Calculated properties

* FeHgO₃ [P2₁/m]: HSE06 theoretical Eg (direct) 0.17 eV
* Pt₁₂Y₃Sb [P4/mmm]: r2SCAN Y 4d orbital occupancy per atom 2.2, occupied Y 4d band center relative to the Fermi level -3.42 eV, Pt 5d orbital occupancy per atom 9.0, occupied Pt 5d band center relative to the Fermi level -3.14 eV, Sb 5s orbital occupancy per atom 1.7, occupied Sb 5s band center relative to the Fermi level -10.26 eV
* ZrMg₂ [Cmcm]: r2SCAN principal EFG component Vzz at the Zr site -1.67 ×10²¹ V/m², zirconium electric field gradient (EFG) asymmetry parameter 0.32, magnitude of CQ(Zr) 7.10 MHz, highest Zr NQR frequency 2.09 MHz
* GaNi₂ [P6₃/mmc]: r2SCAN dNN(Ni–Ga) 2.31 Å, Ni–Ni nearest-neighbor distance 2.48 Å
* HfCs₂Br₄Cl₂ [C2/m]: r²SCAN+rVV10 dNN(Hf–Cl) 2.44 Å, dNN(Hf–Br) 2.62 Å, dNN(Cs–Br) 3.68 Å
* MgMnInO4 [P4122]: r²SCAN+U V/N 11.6 Å3/atom
* AlAuNiHf [P3̄m1]: r2SCAN magnitude of CQ(Ni) 6.53 MHz, highest Ni NQR frequency 3.27 MHz
* SnSmLi [P6₃mc]: r2SCAN Fermi-level density of states 0.17 per eV per atom
* Ni₈SiP₂ [Immm]: r2SCAN imaginary part of the interband dielectric function at 3 eV 9.8, imaginary part of the interband dielectric function at 5 eV 7.5
* Mo₁₀Na₆O₃₃ [P1̄]: r²SCAN shifted to the HSE06 gap zero-frequency electronic refractive index 2.06, high-frequency dielectric constant 4.25, n at 589 nm 2.13, optical birefringence (λ → ∞) 0.086, birefringence value (Δn) at λ = 589 nm 0.087, νd 22
* Al₄CaSrO₈ [Imm2]: r2SCAN K0 97 GPa
* SrYCuTe2Se [Cmcm]: GW (G0W0 from r²SCAN) quasiparticle renormalization factor Z at the VBM 0.75, QP weight at the CBM 0.78